AsSeBr (No. 11)
functional: r2SCAN+D3(BJ)
mean distance from the Br site to its 3 nearest neighbours: 2.896 Å